Zr2Pr2O5S2 [I4/mmm], at p = 2.5 GPa | r²SCAN | mean atomic volume: 17 Å³ per atom
GaNiO3 [P63/mmc] | r²SCAN | calculated density: 5.881 g/cc | avg. NN distance rNN: 1.938 Å | lattice constant a: 3.138 Å | c-axis lattice parameter: 11.68 Å | average Ni-site bond length (6 nearest neighbors): 2.022 Å